DFT (r2SCAN) gives a neutral oxygen interstitial in Sc2PdCu (Fm-3m) (32-atom host supercell) a density of states within about 0.4 eV of the Fermi level of 0.636 states/eV per atom.

r2SCAN+rVV10 gives a neutral nickel interstitial in La2Ni3Zn5 (P-4m2) (30-atom host supercell) a density of states within about 0.4 eV of the Fermi level of 0.601 states/eV per atom.

DFT (r2SCAN) predicts that a neutral Fe vacancy (10-fold site) in HfFe5B2 (Immm) (24-atom cell) has a density of states within about 0.4 eV of the Fermi level of 0.444 states/eV per atom, a spin polarisation near the Fermi level of -18.49 %, a net spin moment of the cell of 30.59 μB and a largest spin moment on one atom of 2.533 μB.

TM predicts that Hf3MnIr2 (P4/mmm) has a density of states within about 0.4 eV of the Fermi level of 0.482 states/eV per atom.

DFT (LDA) gives Hf2TaMoGe2 (Pmc21) a density of states within about 0.4 eV of the Fermi level of 0.305 states/eV per atom.

DFT (r2SCAN) predicts that cobalt substituting for iron in CrFe2AlC (P4/mmm) (substituted fraction x = 1/12) has a density of states within about 0.4 eV of the Fermi level of 0.668 states/eV per atom, a spin polarisation near the Fermi level of -44.95 %, a net spin moment of the cell of 31.25 μB and a largest spin moment on one atom of 2.112 μB.

DFT (r2SCAN) gives cobalt substituting for vanadium (next to 6 N) in Zr4V2C3N3 (P3m1) (substituted fraction x = 1/6) a density of states within about 0.4 eV of the Fermi level of 0.302 states/eV per atom, a spin polarisation near the Fermi level of 11.50 % and a largest spin moment on one atom of 2.022 μB.

r2SCAN+SOC gives TaSe4 (C2/c) a density of states within about 0.4 eV of the Fermi level of 0.258 states/eV per atom.

DFT (LDA) gives a neutral platinum monovacancy in VPtGa (I4mm) (27-atom host supercell) a density of states within about 0.4 eV of the Fermi level of 0.758 states/eV per atom.

hybrid DFT (HSE06) predicts that Zn substituting for Al (5-fold site) in Y3Ag3Al8 (C2/m) (1 in 16) has a density of states within about 0.4 eV of the Fermi level of 0.238 states/eV per atom.

MS0 predicts that La3BiO (R-3m) has a density of states within about 0.4 eV of the Fermi level of 1.029 states/eV per atom.

DFT (r2SCAN) predicts that a neutral oxygen interstitial in SrMg6Au4 (P-6m2) (33-atom host supercell) has a density of states within about 0.4 eV of the Fermi level of 0.374 states/eV per atom.